crystal & space group & theory & remark & magnetization M [μB per atom] \\
\hline
ScHfC₂ & #166 & r²SCAN & - & 0.00 \\
BaTi4O3N3 & I4/mmm & r²SCAN & - & 0.00 \\
CaCoB₂ & #62 & r²SCAN & - & 0.25 \\
BiSbO₂F₂ & #62 & r2SCAN+rVV10 & - & 0.00 \\
NaSr₄GaAs₂Te₃ & #66 & r2SCAN+rVV10 & - & 0.00 \\
Cd2Nb2O7 & Ima2 & PBEsol & - & 0.00 \\
LiFeGeO4 & Pnma & r2SCAN+U & - & 0.00 \\
Co₁₈Au₂₀Ge₃ & #143 & r²SCAN & the magnetic order is undecided & 0.77 \\